At the DFT (r2SCAN) level, As1 Lu1 O4 in I41/a shows a lowest optical phonon at the zone centre (negative if imaginary) of 120.4 cm⁻¹, a mean electronic relative permittivity of 3.786, a long-wavelength refractive index (mean over directions) of 1.946 and a birefringence (extraordinary less ordinary index) of -0.046.
At the DFT (r2SCAN) level, N3 Ta4 in I4/mmm shows a lowest optical phonon at the zone centre (negative if imaginary) of 82.70 cm⁻¹.